Formula	Theory	Remark	Result
melt-quenched amorphous Si0.5Mg0.34Al0.16O1.58	r²SCAN with HSE06's shift	a learned potential made the glass	computed Tauc bandgap Eg 5.93 eV; n(633 nm) 1.576
amorphous Si62B23Ge15 oxide	r²SCAN+rVV10	a learned potential made the glass	volumetric mass density 2.427 g/cm3; Young's modulus of elasticity 54.4 GPa; mean number of nearest neighbours around a cation 3.78; average bond length d_avg 1.595 Å; ΔEf -2.67 eV/atom
melt-quenched amorphous Bi0.53Ta0.38Ti0.09O1.925	r²SCAN+rVV10	a learned potential made the glass	volumetric mass density 7.987 g/cm3; Young's modulus of elasticity 69.4 GPa; mean number of nearest neighbours around a cation 5.66; average bond length d_avg 2.159 Å; ΔEf -2.31 eV/atom
melt-quenched amorphous Sn0.65Ge0.22Zn0.13O1.87	r²SCAN+rVV10	a learned potential made the glass	volumetric mass density 5.896 g/cm3; Young's modulus of elasticity 106 GPa; mean number of nearest neighbours around a cation 5.41; average bond length d_avg 2.013 Å; ΔEf -1.70 eV/atom
melt-quenched amorphous Ti0.71Si0.29O2	r²SCAN+rVV10	a learned potential made the glass	volumetric mass density 3.365 g/cm3; Young's modulus of elasticity 90.4 GPa; mean number of nearest neighbours around a cation 4.96; average bond length d_avg 1.848 Å; ΔEf -3.17 eV/atom
melt-quenched amorphous La0.47Ti0.29Al0.14Si0.1O1.695	r²SCAN+rVV10	a learned potential made the glass	volumetric mass density 5.019 g/cm3; Young's modulus of elasticity 92.7 GPa; mean number of nearest neighbours around a cation 6.07; average bond length d_avg 2.240 Å; ΔEf -3.53 eV/atom
amorphous Ge27Sb18Te55	r²SCAN with HSE06's shift	a learned potential made the glass	n(1550 nm) 4.708
melt-quenched amorphous Hf0.72Mg0.23Nb0.05O1.795	r²SCAN+rVV10	a learned potential made the glass	volumetric mass density 8.127 g/cm3; Young's modulus of elasticity 139 GPa; mean number of nearest neighbours around a cation 5.98; average bond length d_avg 2.082 Å; ΔEf -3.54 eV/atom